DFT results

germanium (Ge) in #206, (110) facet, d_slab = 9.8 Å, hydrogen termination by DFT (r2SCAN) => E_surf with the bulk solid and H2 molecules as reference states 0.338 J m⁻²
SnGeSi4 (010) surface in #44, d_slab = 6.1 Å, hydrogen termination by DFT (PBE) => E_surf with the bulk solid and H2 molecules as reference states 0.189 J m⁻²
SiGe in Pmma, (100) surface, 5.9 Å film, hydrogen-capped by DFT (PBE) => E_surf with the bulk solid and H2 molecules as reference states 0.230 J m⁻²
alpha-tin (110) surface, d_slab = 7.1 Å, hydrogen termination by PET-OMat-S (machine-learned potential) => E_surf with the bulk solid and H2 molecules as reference states 0.402 J m⁻²
cubic diamond (carbon), (111) facet, d_slab = 6.2 Å, hydrogen termination by optB88-vdW (remark: doubtful: it includes the strain energy of another functional's geometry) => E_surf with the bulk solid and H2 molecules as reference states -0.647 J m⁻²
4H-silicon carbide (10-10) surface, d_slab = 8.0 Å, hydrogen termination by PET-OMat-S+D3(BJ) (machine-learned potential) => E_surf with the bulk solid and H2 molecules as reference states 0.155 J m⁻²
Ge3Si (11-20) surface in #160, d_slab = 6.0 Å, hydrogen termination by DFT (r2SCAN) => E_surf with the bulk solid and H2 molecules as reference states 0.281 J m⁻²
zincblende SnGe (110) surface, d_slab = 6.6 Å, hydrogen termination by DFT (PBE) => E_surf with the bulk solid and H2 molecules as reference states 0.416 J m⁻²
SiSn (0001) surface in #187, d_slab = 14.1 Å, hydrogen termination by DFT (PBEsol) (remark: doubtful: it includes the strain energy of another functional's geometry) => E_surf with the bulk solid and H2 molecules as reference states 0.407 J m⁻²
silicon (Si) in #206, (001) facet, d_slab = 13.3 Å, hydrogen termination by DFT (r2SCAN) => E_surf with the bulk solid and H2 molecules as reference states 0.033 J m⁻²
SnSi2Ge3 (11-20) surface in #156, d_slab = 6.1 Å, hydrogen termination by DFT (PBE) (remark: doubtful: it includes the strain energy of another functional's geometry) => E_surf with the bulk solid and H2 molecules as reference states 0.217 J m⁻²
Ge4Si (100) surface in #12, d_slab = 17.2 Å, hydrogen termination by SevenNet-0 (machine-learned potential) => E_surf with the bulk solid and H2 molecules as reference states 0.252 J m⁻²
Si2GeSn (11-20) surface in #156, d_slab = 4.1 Å, hydrogen termination by DFT-LDA (remark: doubtful: it includes the strain energy of another functional's geometry) => E_surf with the bulk solid and H2 molecules as reference states 0.084 J m⁻²
GeSi3 (001) surface in #10, d_slab = 6.7 Å, hydrogen termination by MACE-MPA-0 (machine-learned potential) => E_surf with the bulk solid and H2 molecules as reference states 0.132 J m⁻²
SnSi3 (10-10) surface in #164, d_slab = 3.5 Å, hydrogen termination by revTPSS (remark: doubtful: it includes the strain energy of another functional's geometry) => E_surf with the bulk solid and H2 molecules as reference states 0.111 J m⁻²
SnGe3 (11-20) surface in #160, d_slab = 4.2 Å, hydrogen termination by DFT (PBE) (remark: doubtful: it includes the strain energy of another functional's geometry) => E_surf with the bulk solid and H2 molecules as reference states 0.346 J m⁻²
Si3GeSn2 (010) surface in #8, d_slab = 6.2 Å, hydrogen termination by DFT (PBE) => E_surf with the bulk solid and H2 molecules as reference states 0.185 J m⁻²
Sn2SiGe3 (11-20) surface in #156, d_slab = 4.2 Å, hydrogen termination by rev-vdW-DF2 (remark: doubtful: it includes the strain energy of another functional's geometry) => E_surf with the bulk solid and H2 molecules as reference states 0.411 J m⁻²
SnSi2 (110) surface in #74, d_slab = 5.8 Å, hydrogen termination by PET-OMAD-S (machine-learned potential) => E_surf with the bulk solid and H2 molecules as reference states 0.204 J m⁻²
Si3Ge2Sn in P3m1, (11-20) surface, 4.1 Å film, hydrogen-capped by DFT (PBE) => E_surf with the bulk solid and H2 molecules as reference states 0.173 J m⁻²
wurtzite tin carbide (11-20) surface, d_slab = 3.5 Å, hydrogen termination by DFT-LDA => E_surf with the bulk solid and H2 molecules as reference states -0.318 J m⁻²
GeSi2 (001) surface in #15, d_slab = 12.9 Å, hydrogen termination by BLYP (remark: doubtful: it includes the strain energy of another functional's geometry) => E_surf with the bulk solid and H2 molecules as reference states 0.053 J m⁻²
Ge2Si in Imma, (100) surface, 7.9 Å film, hydrogen-capped by DFT (r2SCAN) => E_surf with the bulk solid and H2 molecules as reference states 0.267 J m⁻²